Simulation summary

Crystal, Functional, Remark, Result
tetragonal MoO₂(100)/PtSi(101) junction, r2SCAN+rVV10, -, work of separation per unit area 1.26 J/m^2; minimum distance across the interface d_min 1.65 angstrom; work function difference (MoO₂ minus PtSi) 1.06 eV
ScPt(110)/InGaSb₂(100) [zincblende (110)] junction, r2SCAN+rVV10, this method failed a lab check: work of separation, work of separation per unit area 1.62 J/m^2
Cd₂GeAs₄(001)/SrO₂(001) junction, r2SCAN+rVV10, -, work of separation per unit area 0.73 J/m^2; minimum distance across the interface d_min 1.72 angstrom; interfacial dipole shift 0.77 eV
Au(111)/hexagonal BN(0001) junction, r2SCAN+rVV10, this method failed a lab check: work of separation, work of separation per unit area 0.51 J/m^2
Hf₂Si(101)/MgGeN₂(100) junction, r2SCAN+rVV10, this method failed a lab check: work of separation, work of separation per unit area 2.60 J/m^2
Sc₃InN(100)/Bi₂GeTe₄(0001) junction, r2SCAN+rVV10, this method failed a lab check: work of separation, work of separation per unit area 2.20 J/m^2
Bi₄Si₃O₁₂(110)/TiS₂(0001) junction, r2SCAN+rVV10, -, work of separation per unit area 0.24 J/m^2; minimum distance across the interface d_min 1.63 angstrom; interfacial dipole shift -1.14 eV
FeCo(110)/LaInO₃(100) junction, r2SCAN+rVV10, this method failed a lab check: work of separation, work of separation per unit area 2.19 J/m^2
F-43m ScPtSb(110) on Fm-3m K2S(111), r2SCAN+rVV10, -, work of separation per unit area 0.57 J/m^2; minimum distance across the interface d_min 2.53 angstrom; interfacial dipole shift 2.33 eV
CuAu(101) on BaO-ended BaSnO3(001) (cubic perovskite structure), r2SCAN+rVV10, this method failed a lab check: a work of adhesion's change between two substrates, interface separation energy 0.78 J/m^2; work of adhesion (capped at twice the metal surface energy) 0.78 J/m^2; Young's contact angle 116 deg
K₃P(101̄0)/hexagonal GaN(112̄0) junction, r2SCAN+rVV10, -, work of separation per unit area 0.74 J/m^2; minimum distance across the interface d_min 2.44 angstrom; interfacial dipole shift -2.25 eV
Pd(110)/Mg₂Si(111) junction, r2SCAN+rVV10, this method failed a lab check: work of separation, work of separation per unit area 3.47 J/m^2
VB(101) (CrB structure)–Ru(0001) interface, r2SCAN+rVV10, -, interface separation energy 4.80 J/m^2; work of adhesion (capped at twice the metal surface energy) 4.80 J/m^2; Young's contact angle 61 deg; interlayer distance at the interface 1.57 angstrom
LaB₆(111)/CaPdF₆(011̄2) junction, r2SCAN+rVV10, this method failed a lab check: work of separation, work of separation per unit area 2.66 J/m^2
P63/mmc Ti3AlC2(0001) on P63/mcm Hf5Ge3(0001), r2SCAN+rVV10, -, work of separation per unit area 3.80 J/m^2; minimum distance across the interface d_min 2.67 angstrom; work function difference (Ti₃AlC₂ minus Hf₅Ge₃) 0.65 eV
CsH(100)/CsO(010) junction, r2SCAN+rVV10, -, work of separation per unit area 0.38 J/m^2; minimum distance across the interface d_min 2.70 angstrom; interfacial dipole shift -0.53 eV
La₂Zr₂O₇(110)/Te(101̄0) junction, r2SCAN+rVV10, -, work of separation per unit area 0.29 J/m^2; minimum distance across the interface d_min 2.75 angstrom; interfacial dipole shift -0.13 eV
TiSi(001)/AlInP₂(100) [zincblende (110)] junction, r2SCAN+rVV10, this method failed a lab check: work of separation, work of separation per unit area 1.42 J/m^2
MoGe₂(001)/AgGaTe₂(101) junction, r2SCAN+rVV10, this method failed a lab check: work of separation, work of separation per unit area 1.51 J/m^2
CaAg(010)/Li₂ZrF₆(101̄0) junction, r2SCAN+rVV10, this method failed a lab check: work of separation, work of separation per unit area 0.53 J/m^2
NbN(001) (rock salt structure)–Cd(0001) interface, r2SCAN+rVV10, -, interface separation energy 1.16 J/m^2; work of adhesion (capped at twice the metal surface energy) 0.92 J/m^2; Young's contact angle 0 deg; interlayer distance at the interface 2.68 angstrom
TiAl(101) on BaO-ended BaZrO3(001) (cubic perovskite structure), r2SCAN+rVV10, this method failed a lab check: a work of adhesion's change between two substrates, interface separation energy 0.90 J/m^2; work of adhesion (capped at twice the metal surface energy) 0.90 J/m^2; Young's contact angle 124 deg
FePt(001)/MgGeAs₂(001) junction, r2SCAN+rVV10, this method failed a lab check: work of separation, work of separation per unit area 2.88 J/m^2
MgAl₂Se₄(0001)/Bi₂Te₂Se(0001) junction, r2SCAN+rVV10, -, work of separation per unit area 0.21 J/m^2; minimum distance across the interface d_min 3.75 angstrom; interfacial dipole shift -0.09 eV
Sb₂S₃(100)/CuGaTe₂(103) junction, r2SCAN+rVV10, -, work of separation per unit area 0.26 J/m^2; minimum distance across the interface d_min 2.21 angstrom; interfacial dipole shift -0.43 eV
TiN(110) (rock salt structure)–CuPd(110) interface, r2SCAN+rVV10, -, interface separation energy 3.29 J/m^2; work of adhesion (capped at twice the metal surface energy) 3.29 J/m^2; Young's contact angle 47 deg; interlayer distance at the interface 2.09 angstrom
Fe₂B(101)/KNO₃(112̄0) junction, r2SCAN+rVV10, this method failed a lab check: work of separation, work of separation per unit area 2.04 J/m^2
MoP₂(010)/LaAsTe(001) junction, r2SCAN+rVV10, this method failed a lab check: work of separation, work of separation per unit area 0.87 J/m^2
VNi₃(101)/Sr₂B₂O₅(001) junction, r2SCAN+rVV10, this method failed a lab check: work of separation, work of separation per unit area 1.65 J/m^2
Ta₂O₅(110) (B-type pentoxide structure)–Bi(0001) interface, r2SCAN+rVV10, this method failed a lab check: a work of adhesion's change between two substrates, interface separation energy 0.42 J/m^2; work of adhesion (capped at twice the metal surface energy) 0.42 J/m^2; Young's contact angle 70 deg
P-3m1 SnS2(0001) on R-3m Ge4As2Te7(0001), r2SCAN+rVV10, -, work of separation per unit area 0.24 J/m^2; minimum distance across the interface d_min 3.57 angstrom; interfacial dipole shift 0.54 eV
TaC(100)/SrHg(100) junction, r2SCAN+rVV10, -, work of separation per unit area 1.21 J/m^2; minimum distance across the interface d_min 2.78 angstrom; work function difference (TaC minus SrHg) 0.56 eV